## intermetallic TaRh₂ (001) surface in No. 141, slab thickness = 12.0 Å
DFT (PBEsol) results
DOS within ~0.2 eV of EF: 0.571 states/eV per atom

## intermetallic Sr₂Ca₂Mg (110) surface in No. 139, slab thickness = 8.8 Å
optB88-vdW results
E_vac − EF: 2.66 eV

## ordered GaP₀.₇₅Sb₀.₂₅ in No. 121, N_P center (site 2 of 2), substitution level 1/12
DFT (r2SCAN) results
cell length a: 5.574 Å
lattice constant c: 11.01 Å
average bond length at the dopant site (4 nearest neighbors): 2.040 Å
atomic volume change ΔΩ/Ω0: -3.458 %

## intermetallic CrRu₅ in No. 38
LAK results
DOS within ~0.4 eV of EF: 0.915 states/eV per atom